Simulation summary

amorphous InGaZnO4, In atom (bonded to 5 O at 2.10 to 2.17 Å), defect-free, quenched sample 6 / LAK on r²SCAN geometries (remark: such values missed their lab check, which had only other elements; a learned potential made the glass; the sign means little, as η is near 1) / ¹¹⁵In NQCC (C_Q): -108 MHz